Simulation summary

When the neutral silver vacancy in Au7Ag2 (P-31m) (27-atom cell, Au-rich) is calculated with HSE06 (remark: doubtful: it includes the strain energy of another functional's geometry), the formation enthalpy is 0.66 eV. When a neutral indium antisite on the titanium site in TiPdIn (P63/mmc) (36-atom cell, from the pure elements) is calculated with PBEsol (remark: doubtful), the formation enthalpy is 0.88 eV. We ran r2SCAN+SOC on the neutral palladium vacancy (next to 2 Au, 6 Pd and 4 Zn) in Pd5Au2Zn2 (C2/m) (36-atom cell, from the pure elements) (remark: doubtful: it includes the strain energy of another functional's geometry) and found that its formation enthalpy is 0.98 eV. When the neutral oxygen vacancy in Cu6NbO8 (Fm-3m) (30-atom cell, from the pure elements) is calculated with r2SCAN+D3(BJ) (remark: doubtful: it includes the strain energy of another functional's geometry), the formation enthalpy is 1.44 eV. When a neutral molybdenum antisite on the scandium site in Sc2MoAl3 (R-3m) (24-atom cell, from the pure elements) is calculated with HSE06 (remark: doubtful: it includes the strain energy of another functional's geometry), the formation enthalpy is 1.90 eV. We ran HSE06 on a neutral Ag vacancy (site 1 of 2) in Ag2ZnAsS4 (I-4) (32-atom cell, from the pure elements) (remark: doubtful: it includes the strain energy of another functional's geometry) and found that its formation enthalpy is 0.10 eV. We ran r²SCAN on a neutral hydrogen interstitial in Ba2LaTi2O7 (I4/mmm) (24-atom cell, from the pure elements) and found that its formation enthalpy is -0.17 eV. We ran r2SCAN+rVV10 on the neutral niobium vacancy in NbNiCuAl (F-43m) (32-atom cell, from the pure elements) and found that its formation enthalpy is -0.96 eV. We ran r²SCAN on the neutral nitrogen self-interstitial in Ti2In2N (R-3m) (35-atom cell, from the pure elements) and found that its formation enthalpy is 0.15 eV. We ran r2SCAN+D4 on the neutral gold vacancy in Mg2AuAg (P4/mmm) (32-atom cell, from the pure elements) (remark: doubtful: it includes the strain energy of another functional's geometry) and found that its formation enthalpy is 1.48 eV. We ran TM on a neutral copper antisite on the gallium site in CuGaSn2O6 (R3) (40-atom cell, from the pure elements) (remark: doubtful: it includes the strain energy of another functional's geometry) and found that its formation enthalpy is 3.09 eV. We ran r²SCAN on a neutral As-on-P antisite (next to 1 Al and 3 Ga) in Ga5Al3P2As6 (Pm) (32-atom cell, from the pure elements) and found that its formation enthalpy is 0.14 eV. We ran HSE06 on the neutral selenium vacancy in La3PSe2 (P-3m1) (24-atom cell, from the pure elements) (remark: doubtful: it includes the strain energy of another functional's geometry) and found that its formation enthalpy is 4.73 eV. We ran LDA on a neutral Si-on-Sn antisite (site 2 of 2) in Sn2Si5CGe6 (P1) (28-atom cell, from the pure elements) (remark: doubtful: it includes the strain energy of another functional's geometry) and found that its formation enthalpy is -0.24 eV. When the neutral magnesium vacancy in MgTaRh2 (I4/mmm) (32-atom cell, from the pure elements) is calculated with PET-OMat-S (machine-learned potential), the formation enthalpy is 1.87 eV. When the neutral tellurium vacancy (site 2 of 4) in MgCd2SeTe2 (Cm) (36-atom cell, from the pure elements) is calculated with LDA (remark: doubtful: it includes the strain energy of another functional's geometry), the formation enthalpy is 3.27 eV. When a neutral O interstitial in MgAgSe2O6 (C2/m) (30-atom cell, from the pure elements) is calculated with r2SCAN+D3(BJ), the formation enthalpy is -0.57 eV. We ran TM on a neutral tellurium antisite on the selenium site (site 2 of 2) in ordered HgSe0.5Te0.5 (R3m) (32-atom cell, from the pure elements) (remark: doubtful: it includes the strain energy of another functional's geometry) and found that its formation enthalpy is 0.05 eV. We ran r2SCAN+D3(BJ) on a neutral Se interstitial in Ga6Se5S (P3m1) (36-atom cell, from the pure elements) and found that its formation enthalpy is 1.88 eV. We ran PBEsol on the neutral selenium vacancy (site 1 of 2) in Cd8S3Se3Te2 (Pm) (32-atom cell, from the pure elements) and found that its formation enthalpy is 2.70 eV. We ran GAM on a neutral oxygen interstitial in FePt4PdP (P4/mmm) (28-atom cell, from the pure elements) (remark: not the ground state; doubtful: it includes the strain energy of another functional's geometry) and found that its formation enthalpy is 2.89 eV. When the neutral cadmium vacancy (site 2 of 4) in Cd4Zn2S5Se (P3m1) (36-atom cell, from the pure elements) is calculated with SevenNet-l3i5 (machine-learned potential), the formation enthalpy is 3.26 eV. When a neutral oxygen interstitial in MgZr2N (R3m) (28-atom cell, from the pure elements) is calculated with SevenNet-l3i5 (machine-learned potential), the formation enthalpy is -4.74 eV. When the neutral iron vacancy (site 4 of 4) in Fe15Ni (Pm-3m) (32-atom cell, Ni-rich) is calculated with PET-OMat-S (machine-learned potential), the formation enthalpy is 2.12 eV. We ran r2SCAN+rVV10 on a neutral iridium antisite on the tungsten site in W2IrCo (P4/mmm) (32-atom cell, from the pure elements) and found that its formation enthalpy is -0.09 eV. When the neutral vanadium vacancy (site 4 of 5) in V12Ga3Sn (Pmmm) (32-atom cell, from the pure elements) is calculated with HSE06 (remark: doubtful: it includes the strain energy of another functional's geometry), the formation enthalpy is 2.03 eV. When a neutral oxygen interstitial in Mo6PtAl (P-4m2) (32-atom cell, from the pure elements) is calculated with optB88-vdW (remark: doubtful: it includes the strain energy of another functional's geometry), the formation enthalpy is -0.05 eV. We ran r2SCAN+rVV10 on the neutral strontium vacancy in Sr2CrNbO6 (C2/m) (30-atom cell, from the pure elements) (remark: not the ground state; doubtful: it includes the strain energy of another functional's geometry) and found that its formation enthalpy is 7.74 eV. We ran PBEsol on a neutral platinum antisite on the vanadium site in VRuCoPt (Pmmm) (32-atom cell, from the pure elements) and found that its formation enthalpy is 1.98 eV. When the neutral lanthanum vacancy in Mg3La3AuIn2 (P31m) (27-atom cell, from the pure elements) is calculated with r2SCAN+SOC, the formation enthalpy is 3.22 eV. We ran r²SCAN on a neutral Cu-on-Sn antisite (site 2 of 3) in Ni2Au3CuSn6 (P-3m1) (36-atom cell, from the pure elements) and found that its formation enthalpy is 1.17 eV. We ran r2SCAN+rVV10 on a neutral K vacancy (site 1 of 2) in K2SrThS4 (P2/m) (48-atom cell, from the pure elements) and found that its formation enthalpy is 4.08 eV.